Simulation summary

DFT (r2SCAN) predicts that a (110)-oriented surface of TiTa2 (I4/mmm, No. 139) (13.9 Å film) has a calculated energy band gap of 0.00 eV.
SevenNet-0 (machine-learned potential) gives Zn8S6TeSe (Pm) a bulk modulus B_0 of 64 GPa.